- SrMn3As3O12 (Imma): r²SCAN+U m*h,∥c 2.9 m_e, hole mass along the a-axis 6.1 m_e
- C6H8F5NS (P-1): r²SCAN+rVV10 mh* (6° from c) 27 m_e, hole effective mass mh* at 14° from [100] 46 m_e
- NpRb2Br4F2 (C2/m): r²SCAN+rVV10 out-of-plane hole effective mass (⊥ ab) 6.6 m_e, hole mass along the a-axis 18 m_e, effective mass of holes in the b direction 34 m_e
- MoLaCa2O6 (P-1): r²SCAN+U hole effective mass along a direction 5° from [101] 3.4 m_e, hole effective mass along a direction 9° from [110] 11 m_e
- AuNdO3 (Pbcm): r²SCAN effective mass of holes in the b direction 1.1 m_e, m*h,∥c 1.2 m_e, hole mass along the a-axis 10 m_e
- Ca6P2NCl3 (C2/m): r²SCAN hole effective mass mh* at 2° from [100] 2.6 m_e, effective mass of holes in the b direction 2.6 m_e
- CuLi4TeO6 (C2): r²SCAN hole mass along the a-axis 9.2 m_e, effective mass of holes in the b direction 37 m_e
- SrTlSCl (R3m): r²SCAN+rVV10 in-plane (ab) hole effective mass 1.7 m_e, m*h,∥c 0.57 m_e
- AcNa3Sb2Se6 (C2/m): r²SCAN+rVV10 effective mass of holes in the b direction 0.53 m_e, effective hole mass mh along the reciprocal axis a* 0.67 m_e, m*h,∥c 1.7 m_e
- Cr4OF11 (C2): r²SCAN+U [10−1] hole mass 39 m_e
- SnCuNd3S7 (P6_3): r²SCAN in-plane (ab) hole effective mass 1.0 m_e, m*h,∥c 3.3 m_e
- V4TiMnO12 (C2): r²SCAN+U m* of holes at 13° from the normal to (100) 22 m_e, mh* (13° from c) 48 m_e
- CuPbO2Cl (Cmcm): r²SCAN hole mass along the a-axis 0.55 m_e, m*h,∥c 2.4 m_e, effective mass of holes in the b direction 20 m_e
- KEu(SO4)2·H2O (P21/c): r²SCAN mh* (2° from c) 12 m_e, effective mass of holes in the b direction 12 m_e, m* of holes at 2° from the normal to (100) 48 m_e
- CaRuO3 (Cmcm): r²SCAN hole mass along the a-axis 0.90 m_e, m*h,∥c 13 m_e, effective mass of holes in the b direction 24 m_e
- Al2Sr3As4 (Pnnm): r²SCAN+rVV10 m*h,∥c 0.20 m_e, effective mass of holes in the b direction 0.85 m_e, hole mass along the a-axis 6.9 m_e
- Na6MgS4 (P63mc): r²SCAN in-plane (ab) hole effective mass 4.7 m_e, m*h,∥c 0.72 m_e
- ordered Zr0.5Ti0.5S3 (Pm): r²SCAN+rVV10 hole mass along the a-axis 0.43 m_e, effective mass of holes in the b direction 0.91 m_e, out-of-plane hole effective mass (⊥ ab) 24 m_e
- ordered LiI0.25Cl0.75 (Pmn2_1): r²SCAN hole mass along the a-axis 1.3 m_e, m*h,∥c 13 m_e, effective mass of holes in the b direction 17 m_e
- UPb3Li2Se6 (C2/m): r²SCAN+rVV10 mh* (12° from c) 0.53 m_e, m* of holes at 12° from the normal to (100) 0.69 m_e, effective mass of holes in the b direction 0.98 m_e
- Na2UO4 (Pbca): r²SCAN m*h,∥c 2.5 m_e, hole mass along the a-axis 3.4 m_e, effective mass of holes in the b direction 5.4 m_e
- Ag3LaS3 (R-3): r²SCAN in-plane (ab) hole effective mass 1.2 m_e, m*h,∥c 1.9 m_e
- RbLaGe(CN2)4 (I-4): r²SCAN in-plane (ab) hole effective mass 2.1 m_e, m*h,∥c 1.1 m_e
- BiNaFr2 (P6_3/mmc): r²SCAN+rVV10 in-plane (ab) hole effective mass 2.6 m_e, m*h,∥c 5.4 m_e